Computed values

| Formula | Space group | System | Method | Remark | Net spin moment of the cell [μB] | Largest spin moment on one atom [μB] |
|---|---|---|---|---|---|---|
| ordered In0.6Al0.4P | Cm, no. 8 | tin-on-aluminum substitution (Sn_Al) (site 1 of 2), 1 out of 6 | r2SCAN | doubtful | 0.250 | 0.044 |